| formula | space group | case | functional | lowest optical phonon frequency at Γ (imaginary shown as negative) [cm^-1] |
|---|---|---|---|---|
| MoSeTe | - | two-dimensional (2D) nanosheet, isotropic in-plane strain of -1.2% | Stillinger-Weber (force field) | 136.5 |
| ScLuO3 | #156 | - | SevenNet-0 (machine-learned potential) | 133.6 |